Calculated properties

formula  system  functional  breaking C–C bond length in the transition state [Å]  imaginary frequency of the transition state (magnitude, rigid slab) [cm⁻¹]  q_Bader(ads) at the TS [e]  ZPE correction to the forward barrier [eV]
the reaction CCHCHCHCCHC* → CCHCHCHC* + CHC* on Ir(111)  -  rev-vdW-DF2  2.10  473  -0.93  -0.13
breakdown of CCHCHCCHC* into CCHCHC* and CHC* on an Rh(111) surface carrying a preadsorbed O layer of 6.0 atoms per nm²  slab area 1.01 × 10⁻¹⁴ cm² per cell  rev-vdW-DF2  2.07  390  -0.64  -0.11